First-principles data

Experimentally, ZnTe (F-43m) has a hole mobility of 0.01 m²/(V s) (300 K, p-type). Experimentally, unstrained ZnTe (sphalerite, F-43m) has an electron mobility of 340 cm²/(V s) (298 K). Within PBEsol on HSE06 bands with spin–orbit coupling, zinc-blende ZnTe (+1.6% biaxial strain in the (001) plane) is found to have an electron mobility at 300 K (mean over directions) of 1392 cm²/(V s), an electron mobility at 300 K (in the strained plane, on average) of 1386 cm²/(V s), an electron mobility at 300 K (normal to the strained plane) of 1402 cm²/(V s), a hole mobility at 300 K (mean over directions) of 211.6 cm²/(V s), a hole mobility at 300 K (in the strained plane, on average) of 181.2 cm²/(V s) and a hole mobility at 300 K (normal to the strained plane) of 272.3 cm²/(V s). Within PBEsol on HSE06 bands with spin–orbit coupling, antifluorite Li2Te (#225) (at 3 GPa) is found to have an electron mobility at 300 K (mean over directions) of 193.1 cm²/(V s) and a hole mobility at 300 K (mean over directions) of 80.92 cm²/(V s). AlBPSb (#156) (+1.6% uniaxial strain along [0001]) was studied in PBEsol on HSE06 bands with spin–orbit coupling, where its electron mobility at 300 K (mean over directions) equals 671.9 cm²/(V s), its electron mobility at 300 K (along the stress) equals 893.0 cm²/(V s), its electron mobility at 300 K (across the stress, on average) equals 561.4 cm²/(V s), its hole mobility at 300 K (mean over directions) equals 1174 cm²/(V s), its hole mobility at 300 K (along the stress) equals 396.2 cm²/(V s) and its hole mobility at 300 K (across the stress, on average) equals 1563 cm²/(V s). TiSi3C4 (P-4m2) (-2% biaxial strain in the (001) plane) was studied in PBEsol on HSE06 bands with spin–orbit coupling, where its electron mobility at 300 K (mean over directions) equals 50.62 cm²/(V s), its electron mobility at 300 K (in the strained plane, on average) equals 41.80 cm²/(V s), its hole mobility at 300 K (mean over directions) equals 280.5 cm²/(V s), its hole mobility at 300 K (in the strained plane, on average) equals 251.1 cm²/(V s) and its hole mobility at 300 K (normal to the strained plane) equals 339.2 cm²/(V s). In experiments on unstrained CdS (hexagonal, P63mc), the hole mobility is 50 cm²/(V s) (300 K, highest reported). In experiments on unstrained CdS (sphalerite, F-43m), the electron mobility is 20 cm²/(V s). Within PBEsol on HSE06 bands with spin–orbit coupling, zinc-blende CdS (-1.5% biaxial strain in the (111) plane) is found to have an electron mobility at 300 K (mean over directions) of 389.1 cm²/(V s), an electron mobility at 300 K (in the strained plane, on average) of 377.6 cm²/(V s), an electron mobility at 300 K (normal to the strained plane) of 412.2 cm²/(V s), a hole mobility at 300 K (mean over directions) of 34.65 cm²/(V s), a hole mobility at 300 K (in the strained plane, on average) of 41.58 cm²/(V s) and a hole mobility at 300 K (normal to the strained plane) of 20.79 cm²/(V s). Measurements on SiC (F-43m) find an electron mobility of 1000 cm²/(V s) (3C, low field) and a hole mobility of 40 cm²/(V s) (3C, 300 K, maximum). Within PBEsol on HSE06 bands with spin–orbit coupling, 3C-SiC is found to have an electron mobility at 300 K (mean over directions) of 2040 cm²/(V s) and a hole mobility at 300 K (mean over directions) of 168.2 cm²/(V s). Measurements on InN (P63mc) find an electron mobility of 3200 cm²/(V s) (wurtzite), an electron mobility of 3200 cm²/(V s) (wurtzite, 298 K, low doping), an electron mobility of 3300 cm²/(V s) and a hole mobility of 30 cm²/(V s) (wurtzite, 300 K). Within PBEsol on HSE06 bands with spin–orbit coupling, wurtzite InN (P63mc) is found to have an electron mobility at 300 K (mean over directions) of 4924 cm²/(V s), an electron mobility at 300 K (in the basal plane) of 5156 cm²/(V s), an electron mobility at 300 K (along c) of 4462 cm²/(V s), an electron mobility at 300 K (in the strained plane, on average) of 5156 cm²/(V s), an electron mobility at 300 K (normal to the strained plane) of 4462 cm²/(V s) and a hole mobility at 300 K (mean over directions) of 51.69 cm²/(V s). Experiment gives GaN (P63mc) at ambient pressure a hole mobility of 10 cm²/(V s). Experiment gives GaN (hexagonal, P63mc) at ambient pressure a hole mobility of 10 cm²/(V s) (300 K). Experiment gives GaN (wurtzite, P63mc) at ambient pressure an electron mobility of 1200 cm²/(V s) (bulk), an electron mobility of 1250 cm²/(V s), an electron mobility of 0.1 m²/(V s), or 1000 cm²/(V s) (300 K) and a hole mobility of 30 cm²/(V s) (300 K). wurtzite GaN (P63mc) (at 9 GPa) was studied in PBEsol on HSE06 bands with spin–orbit coupling, where its electron mobility at 300 K (mean over directions) equals 1365 cm²/(V s), its electron mobility at 300 K (in the basal plane) equals 1456 cm²/(V s), its electron mobility at 300 K (along c) equals 1183 cm²/(V s), its hole mobility at 300 K (mean over directions) equals 62.09 cm²/(V s), its hole mobility at 300 K (in the basal plane) equals 69.29 cm²/(V s) and its hole mobility at 300 K (along c) equals 47.69 cm²/(V s). When AlN (P63mc) at ambient pressure is measured, the electron mobility is 426 cm²/(V s) and the hole mobility is 14 cm²/(V s) (298 K). When AlN (wurtzite, P63mc) at ambient pressure is measured, the hole mobility is 14 cm²/(V s) (300 K, intrinsic) and the hole mobility is 14 cm²/(V s) (highest value). wurtzite AlN (#186) (at 6 GPa) was studied in PBEsol on HSE06 bands with spin–orbit coupling, where its electron mobility at 300 K (mean over directions) equals 688.1 cm²/(V s), its electron mobility at 300 K (in the basal plane) equals 806.1 cm²/(V s), its electron mobility at 300 K (along c) equals 451.9 cm²/(V s), its hole mobility at 300 K (mean over directions) equals 64.17 cm²/(V s), its hole mobility at 300 K (in the basal plane) equals 26.51 cm²/(V s) and its hole mobility at 300 K (along c) equals 139.5 cm²/(V s). zinc-blende BeSe was studied in PBEsol on HSE06 bands with spin–orbit coupling, where its electron mobility at 300 K (mean over directions) equals 553.0 cm²/(V s) and its hole mobility at 300 K (mean over directions) equals 275.4 cm²/(V s). Within PBEsol on HSE06 bands with spin–orbit coupling, Al2PSb (#115) (-1% uniaxial strain along [100]) (remark: doubtful) is found to have an electron mobility at 300 K (mean over directions) of 678.3 cm²/(V s), an electron mobility at 300 K (across the stress, on average) of 749.1 cm²/(V s), a hole mobility at 300 K (mean over directions) of 614.4 cm²/(V s), a hole mobility at 300 K (along the stress) of 1012 cm²/(V s) and a hole mobility at 300 K (across the stress, on average) of 415.6 cm²/(V s). MgZnO2 (#156) (-1.5% biaxial strain in the (0001) plane) was studied in PBEsol on HSE06 bands with spin–orbit coupling, where its electron mobility at 300 K (mean over directions) equals 182.2 cm²/(V s), its electron mobility at 300 K (in the strained plane, on average) equals 196.7 cm²/(V s) and its electron mobility at 300 K (normal to the strained plane) equals 153.3 cm²/(V s). GeSiC2 (P-6m2) (+1.5% shear strain between [11-20] and [0001]) was studied in PBEsol on HSE06 bands with spin–orbit coupling, where its electron mobility at 300 K (mean over directions) equals 158.2 cm²/(V s) and its hole mobility at 300 K (mean over directions) equals 49.80 cm²/(V s). When unstrained GaSb (F-43m) is measured, the electron mobility is 0.5 m²/(V s) (300 K, pure). When unstrained GaSb (sphalerite, F-43m) is measured, the hole mobility is 1400 cm²/(V s) (298 K). Within PBEsol on HSE06 bands with spin–orbit coupling, zinc-blende GaSb (F-43m) (+0.75% biaxial strain in the (110) plane) is found to have an electron mobility at 300 K (mean over directions) of 39510 cm²/(V s), an electron mobility at 300 K (in the strained plane, on average) of 39020 cm²/(V s), an electron mobility at 300 K (normal to the strained plane) of 40490 cm²/(V s), a hole mobility at 300 K (mean over directions) of 1551 cm²/(V s), a hole mobility at 300 K (in the strained plane, on average) of 899.3 cm²/(V s) and a hole mobility at 300 K (normal to the strained plane) of 2856 cm²/(V s). antifluorite Na2Se (Fm-3m) (+1% biaxial strain in the (110) plane) was studied in PBEsol on HSE06 bands with spin–orbit coupling, where its electron mobility at 300 K (mean over directions) equals 96.79 cm²/(V s), its electron mobility at 300 K (in the strained plane, on average) equals 96.47 cm²/(V s) and its electron mobility at 300 K (normal to the strained plane) equals 97.44 cm²/(V s). In the lab, AlP (zincblende, F-43m) at ambient pressure shows an electron mobility of 80 cm²/(V s) (300 K, intrinsic). Within PBEsol on HSE06 bands with spin–orbit coupling, zinc-blende AlP (at 4.5 GPa) is found to have an electron mobility at 300 K (mean over directions) of 597.1 cm²/(V s) and a hole mobility at 300 K (mean over directions) of 100.7 cm²/(V s).